Calculated properties

* GaN (0001) surface, 2×2, Ga adatoms, otherwise adsorbate-free, reaction GeH4(g) → GeH3* + H* (dissociative adsorption; GeH3 goes to the Ga rest atom and H to the Ga adatom) at an adatom and the nearest rest atom (bare Ga and bare Ga), in-plane supercell area 1.05 nm²: r2SCAN+rVV10 length of the newly formed Ge-Ga bond in the product 2.44 Å, length of the newly formed H-Ga bond in the product 1.83 Å